Calculated properties

PET-OMat-S (machine-learned potential) predicts that Pb$_{5}$MgSe$_{3}$Te$_{3}$ (P3m1, trigonal) (ε$_{biax}$ = -1.5% in the (11$\bar{2}$0) plane) has a volume of 30.7 Å³/atom.